Within B2GP-PLYP-D3(BJ)//ωB97X-D3(BJ), gaseous RhF6⁻ (triplet, anion of: rhodium hexafluoride) (remark: the singlet is spin-contaminated, so the true gap is probably about twice this) is found to have an electronic energy of the singlet relative to the triplet of 0.29 eV. Within B2GP-PLYP-D3(BJ)//ωB97X-D3(BJ), gaseous IrCl3Br⁻ (triplet, anion of: bromotrichloroiridium) (remark: the singlet is spin-contaminated, so the true gap is probably about twice this) is found to have an electronic energy of the singlet relative to the triplet of 0.29 eV. gaseous Mg(NMe2)⁺ (triplet, cation of: (dimethylamido)magnesium) was studied in r2SCAN-D4//ωB97X-D3(BJ) (remark: a ground state's spin is unsure), where its electronic energy of the singlet relative to the triplet equals 0.27 eV. Within PBE0-D3(BJ)//ωB97X-D3(BJ), gaseous S(OH)⁺ (triplet, cation of: hydroxosulfur) (remark: the singlet is spin-contaminated, so the true gap is probably about twice this) is found to have an electronic energy of the singlet relative to the triplet of 0.27 eV. Within PBE0-D3(BJ)//ωB97X-D3(BJ), gaseous IrI2⁺ (triplet, cation of: iridium diiodide) (remark: the singlet is spin-contaminated, so the true gap is probably about twice this; a ground state's spin is unsure) is found to have an electronic energy of the singlet relative to the triplet of 0.18 eV. gaseous Ni(O2CH)⁺ (triplet, cation of: (formato)nickel) was studied in B2GP-PLYP-D3(BJ)//ωB97X-D3(BJ) (remark: the singlet is spin-contaminated, so the true gap may differ much), where its electronic energy of the singlet relative to the triplet equals 0.47 eV. gaseous Sn(OMe)⁻ (triplet, anion of: methoxotin) was studied in r2SCAN-D4//ωB97X-D3(BJ) (remark: the singlet is spin-contaminated, so the true gap is probably about twice this), where its electronic energy of the singlet relative to the triplet equals 0.18 eV. gaseous RuHF2⁺ (triplet, cation of: difluorohydridoruthenium) was studied in ωB97M-V//ωB97X-D3(BJ) (remark: the singlet is spin-contaminated, so the true gap is probably about twice this), where its electronic energy of the singlet relative to the triplet equals 0.32 eV. gaseous NbCl2⁻ (triplet, anion of: niobium dichloride) was studied in PBE0-D3(BJ)//ωB97X-D3(BJ) (remark: the singlet is spin-contaminated, so the true gap is probably about twice this; a ground state's spin is unsure), where its electronic energy of the singlet relative to the triplet equals 0.21 eV. gaseous Cp⁺ (triplet, cation of: cyclopentadienyl radical) was studied in ωB97M-V//ωB97X-D3(BJ) (remark: the singlet is spin-contaminated, so the true gap is probably about twice this), where its electronic energy of the singlet relative to the triplet equals 0.13 eV. Within PBE0-D3(BJ)//ωB97X-D3(BJ), gaseous WCl2Br2 (name: dibromodichlorotungsten) (remark: the singlet is spin-contaminated, so the true gap is probably about twice this) is found to have an electronic energy of the singlet relative to the triplet of 0.33 eV. gaseous RhF(OH)⁺ (triplet, cation of: fluoro(hydroxo)rhodium) was studied in PBE0-D3(BJ)//ωB97X-D3(BJ) (remark: the singlet is spin-contaminated, so the true gap is probably about twice this), where its electronic energy of the singlet relative to the triplet equals 0.26 eV. gaseous Co(NH2)(chd) (name: amido(1,3-cyclohexadiene)cobalt) was studied in r2SCAN-D4//ωB97X-D3(BJ) (remark: a ground state's spin is unsure), where its electronic energy of the singlet relative to the triplet equals 0.03 eV. gaseous ReOCl3 (name: trichlorooxorhenium) was studied in B2GP-PLYP-D3(BJ)//ωB97X-D3(BJ) (remark: the singlet is spin-contaminated, so the true gap is probably about twice this), where its electronic energy of the singlet relative to the triplet equals 0.25 eV. gaseous ReBr4⁺ (triplet, cation of: rhenium tetrabromide) was studied in r2SCAN-D4//ωB97X-D3(BJ) (remark: the singlet is spin-contaminated, so the true gap is probably about twice this), where its electronic energy of the singlet relative to the triplet equals 0.30 eV. Within PBE0-D3(BJ)//ωB97X-D3(BJ), gaseous TaHF2 (name: difluorohydridotantalum) (remark: the singlet is spin-contaminated, so the true gap may differ much; a ground state's spin is unsure) is found to have an electronic energy of the singlet relative to the triplet of 0.21 eV.